Simulation summary

crystal  symmetry  functional  result
Ac2IF5  Immm  DFT-r2SCAN  number of electrons in occupied 2p states per F atom 5.4; DOS-weighted average of E − E_VBM over occupied F 2p states -3.77 eV
Sr2YPd9  R-3m  DFT-r2SCAN  number of electrons in occupied 4d states per Y atom 1.6; band center ε_4d − EF of occupied Y states -2.57 eV; number of electrons in occupied 4d states per Pd atom 9.4; band center ε_4d − EF of occupied Pd states -2.59 eV
NH4NaPO3F·H2O  Pc  r2SCAN+rVV10  number of electrons in occupied 1s states per H atom 0.4; DOS-weighted average of E − E_VBM over occupied H 1s states -6.65 eV; number of electrons in occupied 2p states per F atom 5.6; DOS-weighted average of E − E_VBM over occupied F 2p states -5.01 eV
SnPtY2  P21/m  DFT-r2SCAN  number of electrons in occupied 4d states per Y atom 1.9; band center ε_4d − EF of occupied Y states -2.37 eV; number of electrons in occupied 5d states per Pt atom 9.0; band center ε_5d − EF of occupied Pt states -3.51 eV; number of electrons in occupied 5s states per Sn atom 1.4; band center ε_5s − EF of occupied Sn states -7.60 eV
VMn2Te4  C2/m  DFT-r2SCAN  number of electrons in occupied 5p states per Te atom 4.6; band center ε_5p − EF of occupied Te states -3.10 eV
PdCa2As2  C2/m  DFT-r2SCAN  number of electrons in occupied 4d states per Pd atom 9.5; band center ε_4d − EF of occupied Pd states -3.62 eV; number of electrons in occupied 4s states per As atom 1.7; band center ε_4s − EF of occupied As states -11.69 eV; number of electrons in occupied 4p states per As atom 4.3; band center ε_4p − EF of occupied As states -3.62 eV
CuPd6Ni  P4/mmm  DFT-r2SCAN  number of electrons in occupied 3d states per Ni atom 8.7; band center ε_3d − EF of occupied Ni states -2.06 eV; number of electrons in occupied 4d states per Pd atom 9.3; band center ε_4d − EF of occupied Pd states -2.77 eV; number of electrons in occupied 3d states per Cu atom 9.8; band center ε_3d − EF of occupied Cu states -2.05 eV
ZrTi2AgN  P4/mmm  DFT-r2SCAN  number of electrons in occupied 4d states per Zr atom 3.0; band center ε_4d − EF of occupied Zr states -2.21 eV; number of electrons in occupied 3d states per Ti atom 2.8; band center ε_3d − EF of occupied Ti states -1.70 eV; number of electrons in occupied 4d states per Ag atom 9.7; band center ε_4d − EF of occupied Ag states -5.15 eV
Ac2SmK3S6  C2/m  r2SCAN+rVV10  number of electrons in occupied 3p states per S atom 4.9; DOS-weighted average of E − E_VBM over occupied S 3p states -0.97 eV
GaCuMg  Pnma  DFT-r2SCAN  number of electrons in occupied 3d states per Cu atom 9.8; band center ε_3d − EF of occupied Cu states -3.61 eV; number of electrons in occupied 4s states per Ga atom 1.4; band center ε_4s − EF of occupied Ga states -6.60 eV; number of electrons in occupied 4p states per Ga atom 3.0; band center ε_4p − EF of occupied Ga states -3.22 eV
TiAg3Te4  P-43m  r2SCAN+rVV10  number of electrons in occupied 4d states per Ag atom 9.8; band center ε_4d − EF of occupied Ag states -4.19 eV; number of electrons in occupied 3d states per Ti atom 2.9; band center ε_3d − EF of occupied Ti states -1.39 eV; number of electrons in occupied 5s states per Te atom 1.8; band center ε_5s − EF of occupied Te states -10.85 eV
In3AgLa2  Pmm2  DFT-r2SCAN  number of electrons in occupied 5d states per La atom 2.2; band center ε_5d − EF of occupied La states -1.92 eV; number of electrons in occupied 4f states per La atom 0.1; band center ε_4f − EF of occupied La states -1.31 eV; number of electrons in occupied 4d states per Ag atom 9.7; band center ε_4d − EF of occupied Ag states -5.06 eV